Calculated properties

LDA predicts that In_Si (site 2 of 5) in SnSi5 (tin silicide) in Cmc21 (1 of 30 replaced) (remark: doubtful: it includes the strain energy of another functional's geometry) has an energy of substitution of 0.75 eV.
r2SCAN predicts that VMnAl2 intermetallic in P4/mmm has a cell parameter a of 2.680 angstrom and a cell length c of 7.770 angstrom.
HISS predicts that Zr5Ru4Ni intermetallic in P4/mmm has a theoretical VBM–CBM gap of 0.00 eV.
r2SCAN gives N_O (site 4 of 8) in NbWV2O8 (niobium tungsten vanadium oxide) in Cm (1 of 24 replaced) an electronic density of states near the Fermi level (within about 0.4 eV) of 0.235 states/eV per atom, a spin polarization near the Fermi level of 79.20 %, a total magnetization of the cell of 13.93 μ_B and a maximum local spin moment of 1.730 μ_B.
SevenNet-0 (machine-learned potential) predicts that Ir3Cu intermetallic in P4/mmm has a formation energy per atom of 0.10 eV per atom.
MACE-MPA-0 (machine-learned potential) predicts that SrPb2C3O9 in C2 has a formation energy per atom of -1.85 eV per atom.
PET-MAD-S 1.6 (machine-learned potential) predicts that neutral v_Ge (next to 2 Ge and 8 Ta) in Ta4VGe3 (tantalum vanadium germanide) in C2/c (32-atom supercell, elemental reference states) has an E_f of 1.33 eV.
GW (G0W0 from PBEsol) gives the (110) face of SnS2 (tin sulfide) in I-42d (6.1 Å thick film) a theoretical smallest valence-to-conduction band gap at the same k-point of 2.840 eV. As measured, bulk SnS2 (CdI2 type, P-3m1) has a smallest direct gap of 2.88 eV (single crystal, forbidden direct transitions, optical absorption).
LDA predicts that a 2D form of As4S3Te3 in Cm (2 monolayers) (remark: doubtful) has an E_vac − E_VBM of 6.00 eV.
vdW-DF-C09 gives the (100) surface of SrCaHgP2 in Cmc21 (8.5 Å film) (remark: doubtful: it includes the strain energy of another functional's geometry) a surface energy γ of 1.25 J/m².
HSE06 gives BaPd2SnSb in P4/nmm a theoretical VBM–CBM gap of 0.00 eV.
r2SCAN+rVV10 gives CdPb3S4 (cadmium lead sulfide) in Pm-3m a formation energy per atom of -0.68 eV per atom.
HSE06 gives Zr2O (zirconium oxide) in P312 an electronic density of states near the Fermi level (within about 0.4 eV) of 0.312 states/eV per atom.
r2SCAN predicts that the (100) face of RhNiCu2 intermetallic in I-4m2 (7.3 Å thick film) has a theoretical VBM–CBM gap of 0.00 eV.
r2SCAN predicts that P_Cu in delafossite CuGaO2 in R-3m (dopant: P, 25%) has a cell parameter a of 2.934 angstrom, a cell length c of 17.48 angstrom, an average distance from the dopant site to its 2 nearest neighbors of 1.923 angstrom and a relative change in volume per atom of -0.251 %.
r2SCAN gives the (010) surface of Sc3RhGaAl2Sn2 in Amm2 (17.9 Å film) an average nearest-neighbor distance of 2.680 angstrom, a distance between the top and bottom atomic planes of the slab of 16.44 angstrom and a shortest interatomic distance of 2.522 angstrom.